Calculated properties

Within r2SCAN, a Zn atom (bonded to 4 O at 1.96 to 2.12 Å) in low-density a-InGaZnO4 model with ρ = 5.24 g·cm⁻³ (defect-free, melt-quenched sample 6) (remark: such values missed their lab check; a learned potential made the glass) is found to have a nuclear quadrupole coupling constant C_Q of ⁶⁷Zn of 10.4 MHz and a η_Q of 0.80.